First-principles data

We ran GGA-PBE on a neutral N vacancy in ZnGeNAs (space group P3m1) (36-atom cell) and found that its computed widest band gap in the vicinity of the Fermi level is 0.271 eV and its computed energy gap between occupied and unoccupied states is 0.000 eV. We ran PBE+D3 on the (110) surface of zinc-blende GaSb (space group F-43m) (17.6 Å film) (remark: doubtful: it includes the strain energy of another functional's geometry) and found that its surface energy per unit area is 0.6 J m⁻². We ran PBE+D3(BJ) on a free-standing 2D crystal of monoclinic W2ReS6 (tungsten rhenium sulfide) (space group Cm, monoclinic) (1 layer) and found that its average nearest-neighbor distance ⟨d$_{NN}$⟩ is 2.407 Å, its vertical distance between the top and bottom atoms is 3.227 Å, its lattice parameter a is 3.151 Å and its b lattice parameter is 16.20 Å. When tetragonal Sc$_2$Hf$_2$Cu$_3$Ag (space group No. 107) is calculated with rev-vdW-DF2, the atomic volume is 18 Å³ per atom. We ran GGA-PBE on a freestanding sheet of In$_6$Ga$_2$Se$_5$S$_3$ and found that its average nearest-neighbor distance ⟨d$_{NN}$⟩ is 2.543 Å, its vertical distance between the top and bottom atoms is 5.405 Å, its lattice parameter a is 3.937 Å, its b lattice parameter is 13.67 Å, its mean interatomic distance between indium and its 4 nearest neighbouring atoms is 2.652 Å and its mean interatomic distance between gallium and its 4 nearest neighbouring atoms is 2.529 Å. When a neutral missing Al atom (v$_{Al}$) (site 3 of 3) in monoclinic GaAlN$_2$ (space group No. 8) (periodic cell with 24 atoms) is calculated with r²SCAN (remark: doubtful), the total spin magnetic moment of the cell is 3 μ_B. We ran GGA-PBE on a sheet of V3CrO4Cl4 and found that its work function Φ is 5.4 eV. We ran GGA-PBEsol on a substitutional O impurity at the N site (O$_{N}$) (site 3 of 4) in orthorhombic Ta$_5$NbN$_6$ (space group No. 25) (substituted fraction x = 1/12) and found that its near-Fermi-level density of states (DOS, window half-width ≈ 0.4 eV) is 0.139 states/eV per atom. When the (010) facet of orthorhombic platinum silicide (9.0 Å thin film) is calculated with GGA-PBEsol, the near-Fermi-level density of states (DOS, window half-width ≈ 0.4 eV) is 0.359 states/eV per atom. We ran GGA-PBE on a freestanding sheet of NbWTeS$_3$ (remark: doubtful) and found that its near-Fermi-level density of states (DOS, window half-width ≈ 0.4 eV) is 0.496 states/eV per atom. When a substitutional Sn impurity at the In site (Sn$_{In}$) in trigonal InGa$_3$Se$_3$S (space group No. 156) (substituted fraction x = 1/4) is calculated with DFT-LDA, the computed widest band gap in the vicinity of the Fermi level is 0.351 eV and the computed energy gap between occupied and unoccupied states is 0.000 eV. We ran DFT-LDA on orthorhombic Fe$_2$CoCu (space group No. 47) (remark: doubtful) and found that its near-Fermi-level density of states (DOS, window half-width ≈ 0.2 eV) is 0.982 states/eV per atom, its avg. Fermi velocity v$_F$ is 2.734 10⁵ m/s and its spin polarisation in the vicinity of the Fermi level is -8.77 %. We ran DFT-LDA on a sheet of MoTe4Br (space group P-1) (1 layer) and found that its electron affinity χ is 4.4 eV. When orthorhombic ZrVCo$_2$Si$_2$ (space group No. 31) is calculated with GGA-PBE, the enthalpy of formation is -0.7 eV per atom. We ran GGA-PBE on SrMg$_2$ Laves phase and found that its near-Fermi-level density of states (DOS, window half-width ≈ 0.4 eV) is 0.719 states/eV per atom. We ran LAK on a substitutional vanadium impurity at the Hf site (site 1 of 2) in monoclinic Hf$_2$Si$_3$C$_5$ (space group No. 8) (substituted fraction x = 1/6) (remark: doubtful: it includes the strain energy of another functional's geometry) and found that its substitution energy E$_{sub}$ is 0.6 eV.